r²SCANh gives trigonal YScH₂ClI₃ (P3m1) a theoretical electronic band gap of 3.0 eV.

HSE03 gives monoclinic HgSnSTe (P2/m) a theoretical electronic band gap of 0.0 eV.

rev-vdW-DF2 predicts that W2CrSe4Te2 (P3m1) (at 6 GPa) has a theoretical electronic band gap of 0.6 eV.

HSE06 gives Ti2SnPtS8 (P3m1) a theoretical electronic band gap of 0.9 eV.

r²SCAN predicts that monoclinic LiTlBr₂Cl₂ (Cm) has a theoretical electronic band gap of 2.0 eV.

HSE06 predicts that orthorhombic Ba₃ZrTi₂O₉ (Pmm2) (P = 1.5 GPa) has a theoretical electronic band gap of 3.6 eV.

HSE06+D3(BJ) gives triclinic C₁₀H₈Cl₂CuI₂N₂ (P1̄) a theoretical electronic band gap of 3.0 eV.

LDA gives orthorhombic InAl₃As₄ (Amm2) a theoretical electronic band gap of 1.2 eV.

GW (G₀W₀@HSE06) predicts that TlGaF6 (R-3) (+3% biaxial strain in the (0001) plane, other dimensions held) has a theoretical electronic band gap of 6.7 eV.

HSE06+D3(BJ) predicts that tetragonal SNF (P4̄2₁c) (P = 1 GPa) has a theoretical electronic band gap of 4.8 eV.

r²SCAN50 gives triclinic C₁₈H₁₄O₂Se₂ (P1̄) (under biaxial strain of +1.5% in the (001) plane) a theoretical electronic band gap of 3.8 eV.

LDA predicts that monoclinic dibarium trisilicate (P2₁) has a theoretical electronic band gap of 4.4 eV.